MGGAC run on ordered FeSi4As1.5P2.5 (P1, no. 1) finished: effective mass of electrons = 0.67 m0
HISS run on AlP3, (10-11) film, about 10 Å thick, with Ge for the outermost Al finished: theoretical band gap Eg = 0.00 eV